First-principles data

DFT-r2SCAN run on AuGe [Pmma, orthorhombic] finished: transport spin polarization (negative if minority spins dominate) = 0.00 %, ħω_p (minimum over directions) = 1.06 eV, free-carrier plasma frequency along the direction where it is highest = 4.64 eV, resistivity–mean free path product = 32.5 10⁻¹⁶ Ω m², ρ × λ (best axis) = 19.3 10⁻¹⁶ Ω m², resistivity scaling figure of merit ρ_0 × λ (worst axis) = 260.1 10⁻¹⁶ Ω m²
DFT-r2SCAN run on Ba2MgTaO6 [Fm-3m] finished: transport spin polarization (negative if minority spins dominate) = -100 %, ħω_p (minimum over directions) = 1.82 eV, free-carrier plasma frequency along the direction where it is highest = 1.82 eV, resistivity–mean free path product = 29.5 10⁻¹⁶ Ω m², ρ × λ (best axis) = 29.5 10⁻¹⁶ Ω m², resistivity scaling figure of merit ρ_0 × λ (worst axis) = 29.5 10⁻¹⁶ Ω m²
r²SCAN+rVV10 run on Ag3Au2 [I4/mmm, tetragonal] finished: transport spin polarization (negative if minority spins dominate) = 0.00 %, root-mean-square Fermi speed ⟨v_F²⟩^(1/2) = 13.24 10⁵ m/s, ħω_p (minimum over directions) = 7.82 eV, resistivity–mean free path product = 9.6 10⁻¹⁶ Ω m², ρ × λ (best axis) = 8.9 10⁻¹⁶ Ω m², resistivity scaling figure of merit ρ_0 × λ (worst axis) = 11.6 10⁻¹⁶ Ω m²
r²SCAN+rVV10 run on Li4Ir3F [P63/mmc] finished: transport spin polarization (negative if minority spins dominate) = 0.00 %, root-mean-square Fermi speed ⟨v_F²⟩^(1/2) = 6.64 10⁵ m/s, ħω_p (minimum over directions) = 0.13 eV, resistivity–mean free path product = 9.5 10⁻¹⁶ Ω m², ρ × λ (best axis) = 6.3 10⁻¹⁶ Ω m², free-carrier plasma frequency along the direction where it is highest = 8.02 eV
r²SCAN+rVV10 run on Ga4Sn [R-3m, rhombohedral] finished: transport spin polarization (negative if minority spins dominate) = 0.00 %, root-mean-square Fermi speed ⟨v_F²⟩^(1/2) = 14.52 10⁵ m/s, ħω_p (minimum over directions) = 8.80 eV, resistivity–mean free path product = 7.1 10⁻¹⁶ Ω m², ρ × λ (best axis) = 6.3 10⁻¹⁶ Ω m², resistivity scaling figure of merit ρ_0 × λ (worst axis) = 9.3 10⁻¹⁶ Ω m²
DFT-r2SCAN run on Ag2MgSn [Fm-3m, cubic] finished: transport spin polarization (negative if minority spins dominate) = 0.00 %, ħω_p (minimum over directions) = 5.63 eV, free-carrier plasma frequency along the direction where it is highest = 5.63 eV, resistivity–mean free path product = 15.1 10⁻¹⁶ Ω m², ρ × λ (best axis) = 15.1 10⁻¹⁶ Ω m², resistivity scaling figure of merit ρ_0 × λ (worst axis) = 15.1 10⁻¹⁶ Ω m²
r²SCAN+rVV10 run on Ba3N [P63/mcm] finished: transport spin polarization (negative if minority spins dominate) = 0.00 %, root-mean-square Fermi speed ⟨v_F²⟩^(1/2) = 3.96 10⁵ m/s, ħω_p (minimum over directions) = 1.98 eV, resistivity–mean free path product = 32.8 10⁻¹⁶ Ω m², ρ × λ (best axis) = 26.8 10⁻¹⁶ Ω m², resistivity scaling figure of merit ρ_0 × λ (worst axis) = 59.4 10⁻¹⁶ Ω m²
DFT-r2SCAN run on CdCu4Sn [F-43m, cubic] finished: transport spin polarization (negative if minority spins dominate) = 0.00 %, ħω_p (minimum over directions) = 5.47 eV, free-carrier plasma frequency along the direction where it is highest = 5.47 eV, resistivity–mean free path product = 16.0 10⁻¹⁶ Ω m², ρ × λ (best axis) = 16.0 10⁻¹⁶ Ω m², resistivity scaling figure of merit ρ_0 × λ (worst axis) = 16.0 10⁻¹⁶ Ω m²
r²SCAN+rVV10 run on Ba2BiHgO6 [Fm-3m] finished: transport spin polarization (negative if minority spins dominate) = 0.00 %, root-mean-square Fermi speed ⟨v_F²⟩^(1/2) = 5.77 10⁵ m/s, ħω_p (minimum over directions) = 3.38 eV, resistivity–mean free path product = 25.1 10⁻¹⁶ Ω m², ρ × λ (best axis) = 25.1 10⁻¹⁶ Ω m², resistivity scaling figure of merit ρ_0 × λ (worst axis) = 25.1 10⁻¹⁶ Ω m²
DFT-r2SCAN run on Al7GeRe4 [P3212, trigonal] finished: transport spin polarization (negative if minority spins dominate) = -9 %, ħω_p (minimum over directions) = 1.54 eV, free-carrier plasma frequency along the direction where it is highest = 2.78 eV, resistivity–mean free path product = 23.7 10⁻¹⁶ Ω m², ρ × λ (best axis) = 13.8 10⁻¹⁶ Ω m², resistivity scaling figure of merit ρ_0 × λ (worst axis) = 36.8 10⁻¹⁶ Ω m²
DFT-r2SCAN run on Ru3W [P63/mmc, hexagonal] finished: transport spin polarization (negative if minority spins dominate) = 0.00 %, ħω_p (minimum over directions) = 4.73 eV, free-carrier plasma frequency along the direction where it is highest = 6.41 eV, resistivity–mean free path product = 7.3 10⁻¹⁶ Ω m², ρ × λ (best axis) = 5.0 10⁻¹⁶ Ω m², resistivity scaling figure of merit ρ_0 × λ (worst axis) = 9.7 10⁻¹⁶ Ω m²
DFT-r2SCAN run on NaGa2As2 [R-3m] finished: transport spin polarization (negative if minority spins dominate) = 0.00 %, ħω_p (minimum over directions) = 1.16 eV, free-carrier plasma frequency along the direction where it is highest = 2.91 eV, resistivity–mean free path product = 43.9 10⁻¹⁶ Ω m², ρ × λ (best axis) = 32.0 10⁻¹⁶ Ω m², resistivity scaling figure of merit ρ_0 × λ (worst axis) = 173.9 10⁻¹⁶ Ω m²
DFT-r2SCAN run on Au5Sb2 [R-3m, rhombohedral] finished: transport spin polarization (negative if minority spins dominate) = 0.00 %, ħω_p (minimum over directions) = 6.10 eV, free-carrier plasma frequency along the direction where it is highest = 7.31 eV, resistivity–mean free path product = 11.1 10⁻¹⁶ Ω m², ρ × λ (best axis) = 10.1 10⁻¹⁶ Ω m², resistivity scaling figure of merit ρ_0 × λ (worst axis) = 13.9 10⁻¹⁶ Ω m²
DFT-r2SCAN run on Ag3Sc [I4/mmm, tetragonal] finished: transport spin polarization (negative if minority spins dominate) = 0.00 %, ħω_p (minimum over directions) = 3.44 eV, free-carrier plasma frequency along the direction where it is highest = 5.13 eV, resistivity–mean free path product = 14.7 10⁻¹⁶ Ω m², ρ × λ (best axis) = 12.3 10⁻¹⁶ Ω m², resistivity scaling figure of merit ρ_0 × λ (worst axis) = 24.3 10⁻¹⁶ Ω m²
DFT-r2SCAN run on PdTe2 [P-3m1] finished: transport spin polarization (negative if minority spins dominate) = 0.00 %, ħω_p (minimum over directions) = 5.24 eV, free-carrier plasma frequency along the direction where it is highest = 5.75 eV, resistivity–mean free path product = 13.5 10⁻¹⁶ Ω m², ρ × λ (best axis) = 12.9 10⁻¹⁶ Ω m², resistivity scaling figure of merit ρ_0 × λ (worst axis) = 14.9 10⁻¹⁶ Ω m²
DFT-r2SCAN run on AlAu5Cu4 [P4/m, tetragonal] finished: transport spin polarization (negative if minority spins dominate) = 0.00 %, ħω_p (minimum over directions) = 7.65 eV, free-carrier plasma frequency along the direction where it is highest = 7.77 eV, resistivity–mean free path product = 9.3 10⁻¹⁶ Ω m², ρ × λ (best axis) = 9.1 10⁻¹⁶ Ω m², resistivity scaling figure of merit ρ_0 × λ (worst axis) = 9.5 10⁻¹⁶ Ω m²
DFT-r2SCAN run on AgGa3 [Pm-3m, cubic] finished: transport spin polarization (negative if minority spins dominate) = 0.00 %, ħω_p (minimum over directions) = 10.49 eV, free-carrier plasma frequency along the direction where it is highest = 10.49 eV, resistivity–mean free path product = 6.5 10⁻¹⁶ Ω m², ρ × λ (best axis) = 6.5 10⁻¹⁶ Ω m², resistivity scaling figure of merit ρ_0 × λ (worst axis) = 6.5 10⁻¹⁶ Ω m²
r²SCAN+rVV10 run on In2LiPt [Fm-3m, cubic] finished: transport spin polarization (negative if minority spins dominate) = 0.00 %, root-mean-square Fermi speed ⟨v_F²⟩^(1/2) = 12.78 10⁵ m/s, ħω_p (minimum over directions) = 7.39 eV, resistivity–mean free path product = 11.8 10⁻¹⁶ Ω m², ρ × λ (best axis) = 11.8 10⁻¹⁶ Ω m², resistivity scaling figure of merit ρ_0 × λ (worst axis) = 11.8 10⁻¹⁶ Ω m²
DFT-r2SCAN run on CsTa3Te3 [P21/m, monoclinic] finished: transport spin polarization (negative if minority spins dominate) = 0.00 %, ħω_p (minimum over directions) = 0.75 eV, ħω_p,max (r2SCAN) = 3.31 eV, resistivity–mean free path product = 43.8 10⁻¹⁶ Ω m², ρ × λ (best axis) = 18.1 10⁻¹⁶ Ω m², resistivity scaling figure of merit ρ_0 × λ (worst axis) = 159.0 10⁻¹⁶ Ω m²
DFT-r2SCAN run on AlB2-type B2Zr finished: transport spin polarization (negative if minority spins dominate) = 0.00 %, ħω_p (minimum over directions) = 4.44 eV, free-carrier plasma frequency along the direction where it is highest = 4.61 eV, resistivity–mean free path product = 23.1 10⁻¹⁶ Ω m², ρ × λ (best axis) = 22.5 10⁻¹⁶ Ω m², resistivity scaling figure of merit ρ_0 × λ (worst axis) = 24.2 10⁻¹⁶ Ω m²
DFT-r2SCAN run on KO12Sr3Ta2Ti2 [P4/mmm, tetragonal] finished: transport spin polarization (negative if minority spins dominate) = 0.00 %, ħω_p (minimum over directions) = 1.98 eV, free-carrier plasma frequency along the direction where it is highest = 2.72 eV, resistivity–mean free path product = 31.8 10⁻¹⁶ Ω m², ρ × λ (best axis) = 28.0 10⁻¹⁶ Ω m², resistivity scaling figure of merit ρ_0 × λ (worst axis) = 43.7 10⁻¹⁶ Ω m²
r²SCAN+rVV10 run on O12Sb3SnTl2 [P312, trigonal] finished: transport spin polarization (negative if minority spins dominate) = 0.00 %, root-mean-square Fermi speed ⟨v_F²⟩^(1/2) = 4.78 10⁵ m/s, ħω_p (minimum over directions) = 2.40 eV, resistivity–mean free path product = 40.7 10⁻¹⁶ Ω m², ρ × λ (best axis) = 39.9 10⁻¹⁶ Ω m², resistivity scaling figure of merit ρ_0 × λ (worst axis) = 42.4 10⁻¹⁶ Ω m²
DFT-r2SCAN run on WC-type CMo finished: transport spin polarization (negative if minority spins dominate) = 0.00 %, ħω_p (minimum over directions) = 3.90 eV, free-carrier plasma frequency along the direction where it is highest = 4.39 eV, resistivity–mean free path product = 17.2 10⁻¹⁶ Ω m², ρ × λ (best axis) = 15.9 10⁻¹⁶ Ω m², resistivity scaling figure of merit ρ_0 × λ (worst axis) = 20.6 10⁻¹⁶ Ω m²
DFT-r2SCAN run on ZrNbN2 [P63/mmc] finished: transport spin polarization (negative if minority spins dominate) = 0.00 %, ħω_p (minimum over directions) = 4.58 eV, free-carrier plasma frequency along the direction where it is highest = 5.45 eV, resistivity–mean free path product = 10.0 10⁻¹⁶ Ω m², ρ × λ (best axis) = 7.6 10⁻¹⁶ Ω m², resistivity scaling figure of merit ρ_0 × λ (worst axis) = 11.9 10⁻¹⁶ Ω m²